Calculated properties

At the DFT-PBEsol level, SrCaSn2Te3S in Pm (remark: doubtful: the cells may differ in a second way, such as a distortion that only some of them made, so their differences needn't come from the stated change) shows an ε<sub>∞</sub> (isotropic average) of 10.90.

According to r²SCAN+D3(BJ)-ATM, Be1 Te4 Zn3 in P-43m, no. 215 has an ε<sub>∞</sub> (isotropic average) of 7.583, an orientationally averaged refractive index in the long-wavelength limit of 2.754 and a n<sub>e</sub> − n<sub>o</sub> of 0.000.

According to DFT-PBEsol, Al3B2P5 in R3m (remark: doubtful) has an ε<sub>∞</sub> (isotropic average) of 9.574, an average κ<sub>L</sub> at 300 K of 29.83 W/(m·K), a κ<sub>lat</sub> ⊥ c at 300 K of 33.50 W/(m·K), a lattice thermal conductivity (κ<sub>xx</sub> + κ<sub>yy</sub> + κ<sub>zz</sub>)/3 at 300 K with one isotope per element of 30.04 W/(m·K) and an orientationally averaged refractive index in the long-wavelength limit of 3.094.

At the HLE16 level, Cl6 Fr2 In1 Tl1 in Fm-3m, no. 225 shows an ε<sub>∞</sub> (isotropic average) of 2.617, an orientationally averaged refractive index in the long-wavelength limit of 1.618 and a n<sub>e</sub> − n<sub>o</sub> of 0.000.

According to r²SCAN+D3(BJ)-ATM, Y2ScAlO6 in C2/m has an ε<sub>∞</sub> (isotropic average) of 4.175 and an orientationally averaged refractive index in the long-wavelength limit of 2.043.

At the DFT-PBEsol level, Ag3 Cu1 Se6 Si2 in P1, no. 1 (remark: doubtful) shows an ε<sub>∞</sub> (isotropic average) of 10.42 and an orientationally averaged refractive index in the long-wavelength limit of 3.228.

At the r²SCAN+D3(BJ)-ATM level, ordered Ba<sub>0.5</sub>Ca<sub>0.5</sub>HfO<sub>3</sub> in Imm2, no. 44 shows an ε<sub>∞</sub> (isotropic average) of 4.221 and an orientationally averaged refractive index in the long-wavelength limit of 2.055.

According to DFT-PBEsol, Au1 I7 Pb1 Sn1 in P1, no. 1 (remark: doubtful) has an ε<sub>∞</sub> (isotropic average) of 9.581 and an orientationally averaged refractive index in the long-wavelength limit of 3.095.

According to DFT-r2SCAN, Br3 Cl1 Na2 Pd1 in Amm2, no. 38 (remark: doubtful) has an ε<sub>∞</sub> (isotropic average) of 3.330 and an orientationally averaged refractive index in the long-wavelength limit of 1.825.

According to DFT-PBEsol, KRb2Cu3As2 in R-3m has an ε<sub>∞</sub> (isotropic average) of 7.471 and an orientationally averaged refractive index in the long-wavelength limit of 2.733.

According to DFT-PBEsol, LuH2S2Cl in P21/m has an ε<sub>∞</sub> (isotropic average) of 4.629 and an orientationally averaged refractive index in the long-wavelength limit of 2.152.

According to DFT (LDA), Ca2 F1 P1 in Pmmn, no. 59 (remark: doubtful) has an ε<sub>∞</sub> (isotropic average) of 6.863 and an orientationally averaged refractive index in the long-wavelength limit of 2.620.

At the DFT-r2SCAN level, ordered Mg<sub>0.5</sub>Cd<sub>0.5</sub>Pb<sub>2</sub>SSe<sub>2</sub> in Cm, no. 8 shows an ε<sub>∞</sub> (isotropic average) of 10.40 and an orientationally averaged refractive index in the long-wavelength limit of 3.225.

At the r²SCAN+D3(BJ)-ATM level, Cd5 In2 S8 in I-4m2, no. 119 shows an ε<sub>∞</sub> (isotropic average) of 5.425 and an orientationally averaged refractive index in the long-wavelength limit of 2.329.

According to DFT-PBEsol, Be1 Cd3 Se3 Te1 in R3m, no. 160 (remark: doubtful) has an ε<sub>∞</sub> (isotropic average) of 7.839 and an orientationally averaged refractive index in the long-wavelength limit of 2.800.

According to DFT-PBEsol, Rb2NaInF6 in I4/m (+2.4% biaxial strain in the (110) plane) has an ε<sub>∞</sub> (isotropic average) of 2.164 and an orientationally averaged refractive index in the long-wavelength limit of 1.471.

At the DFT-PBEsol level, ordered AgBSe<sub>0.5</sub>Te<sub>1.5</sub> in C2, no. 5 (+3% (001) biaxial strain) (remark: doubtful) shows an ε<sub>∞</sub> (isotropic average) of 11.56 and an orientationally averaged refractive index in the long-wavelength limit of 3.400.

At the DFT-PBEsol level, ordered Al<sub>0.5</sub>Sc<sub>0.5</sub>N in C2/m, no. 12 (-3% (100) biaxial strain) (remark: doubtful) shows an ε<sub>∞</sub> (isotropic average) of 8.427 and an orientationally averaged refractive index in the long-wavelength limit of 2.903.

At the DFT-PBEsol level, Sr2NF in Fd-3m shows an ε<sub>∞</sub> (isotropic average) of 4.798, an orientationally averaged refractive index in the long-wavelength limit of 2.190 and a n<sub>e</sub> − n<sub>o</sub> of 0.000.

According to r²SCAN+D3(BJ), Ca3 Nb1 O9 Sr1 Ta1 in P3m1, no. 156 has an ε<sub>∞</sub> (isotropic average) of 3.632, an orientationally averaged refractive index in the long-wavelength limit of 1.906 and a n<sub>e</sub> − n<sub>o</sub> of -0.142.

At the r²SCAN+D3(BJ) level, Cd1 Cl3 F1 Rb2 in Immm, no. 71 shows an ε<sub>∞</sub> (isotropic average) of 2.597 and an orientationally averaged refractive index in the long-wavelength limit of 1.611.

According to DFT-PBEsol, Ba2 Se4 Si1 in P2<sub>1</sub>/m, no. 11 has an ε<sub>∞</sub> (isotropic average) of 5.979 and an orientationally averaged refractive index in the long-wavelength limit of 2.445.

According to EV93, Ba1 Hg1 Se2 in Amm2, no. 38 ([100] axis strained uniaxially by -1%) has an ε<sub>∞</sub> (isotropic average) of 6.650 and an orientationally averaged refractive index in the long-wavelength limit of 2.579.

At the DFT-PBEsol level, Cd3 Mg2 Se6 Zn1 in C222, no. 21 (remark: doubtful) shows an ε<sub>∞</sub> (isotropic average) of 6.482, an average κ<sub>L</sub> at 300 K of 5.182 W/(m·K), a lattice thermal conductivity (κ<sub>xx</sub> + κ<sub>yy</sub> + κ<sub>zz</sub>)/3 at 300 K with one isotope per element of 5.284 W/(m·K) and an orientationally averaged refractive index in the long-wavelength limit of 2.546.

At the N12 level, Ba2H2Br3Cl in Pm shows an ε<sub>∞</sub> (isotropic average) of 3.182 and an orientationally averaged refractive index in the long-wavelength limit of 1.784.

At the DFT-r2SCAN level, Rb2TeBr6 in I4/m shows an ε<sub>∞</sub> (isotropic average) of 3.735, an orientationally averaged refractive index in the long-wavelength limit of 1.933 and a n<sub>e</sub> − n<sub>o</sub> of -0.008.

At the r²SCAN+D3(BJ) level, BaMg2SbBi in Cm shows an ε<sub>∞</sub> (isotropic average) of 9.572 and an orientationally averaged refractive index in the long-wavelength limit of 3.094.

According to DFT-PBEsol, Hg1 Li2 S1 Se3 Sn1 in Cm, no. 8 (remark: doubtful) has an ε<sub>∞</sub> (isotropic average) of 7.238 and an orientationally averaged refractive index in the long-wavelength limit of 2.690.

At the DFT-PBEsol level, ordered Rb<sub>0.5</sub>Na<sub>0.5</sub>InBr<sub>2</sub> in P2/m, no. 10 shows an ε<sub>∞</sub> (isotropic average) of 3.994 and an orientationally averaged refractive index in the long-wavelength limit of 1.999.

At the DFT-PBEsol level, Al2 As2 In1 P1 in I-4m2, no. 119 (remark: doubtful) shows an ε<sub>∞</sub> (isotropic average) of 10.40, an average κ<sub>L</sub> at 300 K of 16.29 W/(m·K), a κ<sub>lat</sub> ⊥ c at 300 K of 19.41 W/(m·K), a lattice thermal conductivity (κ<sub>xx</sub> + κ<sub>yy</sub> + κ<sub>zz</sub>)/3 at 300 K with one isotope per element of 16.31 W/(m·K) and an orientationally averaged refractive index in the long-wavelength limit of 3.225.

According to DFT-PBEsol, Ba2Ag5BiS6 in C2/m (remark: doubtful) has an ε<sub>∞</sub> (isotropic average) of 9.189 and an orientationally averaged refractive index in the long-wavelength limit of 3.031.

At the r²SCAN+D3(BJ) level, Ca1 N2 O4 Ta2 Zn1 in I-42m, no. 121 shows an ε<sub>∞</sub> (isotropic average) of 7.825 and an orientationally averaged refractive index in the long-wavelength limit of 2.797.